Q: What does DFT-PBEsol give for PtCu4Al2 (space group R3m, #160)?
A: The DOS near E_F (about ±0.2 eV) is 0.334 states/eV per atom.

Task: estimate the rSCAN result for Ni2PdIn3 (space group Cmmm, #65) (under biaxial strain of +3% in the (001) plane).
Answer: V/N 19 Å3/atom

Task: estimate the DFT-r2SCAN result for GaAl2N3 (space group C222, #21).
Answer: average electron effective mass 0.30 m_0

Task: estimate the DFT-PBE result for Ag3Hg (space group Pm-3m, #221).
Answer: DOS near E_F (about ±0.2 eV) 0.265 states/eV per atom, mean Fermi velocity ⟨v_F⟩ 13.14 10⁵ m/s, shear modulus (VRH average) 22.44 GPa, Hill Young's modulus E_H 61.78 GPa, elastic tensor component C11 99.70 GPa and elastic tensor component C12 74.93 GPa

Task: estimate the DFT-PBE result for Fe3Al (space group Fm-3m, #225) (at 12 GPa).
Answer: V/N 11 Å3/atom

Q: What does DFT (LDA) give for Cs2Na2OBr2 (space group I4/mmm) (remark: doubtful)?
A: The harmonic average of the effective mass of holes over crystal directions is 0.982 m_0.

Q: What does HSE06@PBE give for Mg5ZnS6 (space group C2/m, #12) ([100] axis strained uniaxially by +2%)?
A: The calculated min. direct gap is 3.083 eV.

Q: What does SevenNet-0 (machine-learned potential) give for Cd3BN3 (space group P4/mmm, #123)?
A: The bulk modulus is 101 GPa.

Q: What does MACE-MPA-0 (machine-learned potential) give for La2RuAlO6 (space group Fm-3m, #225)?
A: The shear modulus (VRH average) is 60.40 GPa, the Hill Young's modulus E_H is 164.0 GPa, the elastic tensor component C11 is 321.3 GPa, the elastic tensor component C12 is 127.4 GPa, the elastic tensor component C44 is 43.57 GPa and the Poisson's ratio (Voigt–Reuss–Hill average) is 0.358.

Q: What does DFT (LDA) give for SrSnO3 (space group P4/mbm, #127)?
A: The average electron effective mass is 0.29 m_0.

Q: What does DFT-PBEsol give for LaB12Pb (space group P4/mmm)?
A: The density is 5.473 g cm⁻³, the average nearest-neighbor distance is 1.871 Å, the lattice parameter a is 4.160 Å, the unit-cell parameter c is 8.341 Å and the average distance from the Pb site to its 24 nearest neighbors is 3.070 Å.

Task: estimate the DFT-PBEsol result for MnZn (space group Pm-3m, #221) (in the unit cell of AgZn).
Answer: DOS near E_F (about ±0.2 eV) 0.816 states/eV per atom, mean Fermi velocity ⟨v_F⟩ 3.614 10⁵ m/s, spin polarization P close to the Fermi level -49.33 % and largest atomic spin magnetic moment 3.488 Bohr magnetons
As measured, unstrained Mn0.50Zn0.50 (alloy, β1, CsCl type, Pm-3m) has an ordered moment of 3.4 μB (for Mn, canted, total Mn moment, neutron diffraction).

Q: What does DFT-PBEsol give for Mg2ScAl3O8 (space group R-3m, #166)?
A: The V/N is 10 Å3/atom.

Q: What does DFT-PBE give for NbAlN2 (space group P-3m1, #164) (under biaxial strain of +2.4% in the (0001) plane)?
A: The V/N is 10 Å3/atom.

Q: What does PET-MAD-S 1.6 (machine-learned potential) give for Si3Ge2Sn (space group P3m1, #156) (+1% (0001) biaxial strain, out-of-plane dimension fixed)?
A: The lowest q = 0 optical phonon frequency ν_opt (minus sign if imaginary) is 59.14 cm^-1.

Q: What does DFT-PBE give for CrMoN2 (space group P-3m1, #164) (under biaxial strain of +2.4% in the (0001) plane) (remark: doubtful)?
A: The V/N is 9 Å3/atom.

Task: estimate the DFT-PBEsol result for 2H-SiGe.
Answer: V/N 21 Å3/atom

Task: estimate the DFT-PBEsol result for HfZr3O8 (space group I-42m, #121).
Answer: average electron effective mass 0.79 m_0

Q: What does DFT (LDA) give for rock-salt ScN (space group Fm-3m, #225)?
A: The Poisson's ratio (Voigt–Reuss–Hill average) is 0.187, the polycrystalline longitudinal elastic wave velocity v_l is 10.13 km s⁻¹, the transverse elastic wave velocity in the polycrystal is 6.283 km s⁻¹ and the Debye temperature Θ_D from the average sound velocity is 930.2 K.
Measurements on it find a Debye temperature of 721 K.

Task: estimate the DFT-PBEsol result for LaRu2P2 (space group I4/mmm).
Answer: out-of-plane (c-axis) ρλ product 8.262 10⁻¹⁶ Ω m²

Task: estimate the DFT-r2SCAN result for VMoSe3Te (space group P3m1) (on the lattice of WMoSe3Te).
Answer: DOS near E_F (about ±0.2 eV) 0.195 states/eV per atom, spin polarization P close to the Fermi level 8.84 % and largest atomic spin magnetic moment 1.172 Bohr magnetons

Q: What does DFT-PBE give for YLuAl2O6 (space group P-3m1) (+1.6% biaxial strain in the (0001) plane, other dimensions held)?
A: The average nearest-neighbor distance is 1.956 Å, the shortest center-to-vertex distance in the Lu coordination polyhedron is 2.248 Å and the longest Lu bond length in the first coordination shell is 2.248 Å.

Task: estimate the DFT (LDA) result for LaY4As5 (space group R-3m).
Answer: DOS near E_F (about ±0.2 eV) 0.130 states/eV per atom

Q: What does MACE-MPA-0 (machine-learned potential) give for Sn2CGe (space group P6_3mc, #186) (under biaxial strain of +1% in the (0001) plane)?
A: The E_strained − E_unstrained is 1.268 meV/atom and the direction-averaged in-plane stress σ_ip (positive for tension) is 0.919 GPa.

Q: What does DFT (LDA) give for a nanosheet of NbWS2Se2?
A: The DOS near E_F (about ±0.2 eV) is 0.610 states/eV per atom.

Q: What does MACE-MPA-0+D3(BJ) (machine-learned potential) give for ZrTiS4 (space group P2_1/m, #11)?
A: The E_form is -1.5 eV per atom.

Q: What does DFT-PBE give for gamma-Si3N4?
A: The average electron effective mass is 0.39 m_0.
Measurements on Si3N4 (amorphous) find an electron mass of 0.5 m_e (film, approximate value).

Task: estimate the DFT-r2SCAN result for MgZnO2 (space group Pmmn, #59) ([001] axis strained uniaxially by +2.4%).
Answer: lattice parameter a 2.994 Å, b-axis lattice constant 4.191 Å, unit-cell parameter c 12.28 Å, density 5.246 g cm⁻³, average nearest-neighbor distance 2.096 Å and shortest center-to-vertex distance in the O coordination polyhedron 2.096 Å

Task: estimate the DFT-PBEsol result for SnWO5 (space group Amm2, #38).
Answer: lattice parameter a 3.808 Å, b-axis lattice constant 3.793 Å, unit-cell parameter c 13.55 Å, density 6.490 g cm⁻³, average nearest-neighbor distance 1.897 Å and shortest center-to-vertex distance in the O coordination polyhedron 1.773 Å

Task: estimate the DFT-HSE06 result for Cd2SSe (space group P6_3mc, #186) (in the unit cell of Hg2SSe).
Answer: calculated min. direct gap 1.663 eV

Task: estimate the DFT-PBEsol result for Zn6S5Se (space group P3m1, #156).
Answer: average electron effective mass 0.16 m_0

Task: estimate the PET-OMAD-S (machine-learned potential) result for a nanosheet of GeBi2Te4 (uniaxial strain of +1% in the sheet plane, transverse to the shortest primitive vector).
Answer: E_strained − E_unstrained 0.356 meV/atom and σ_2D (uniaxial, tensile positive) 0.507 N/m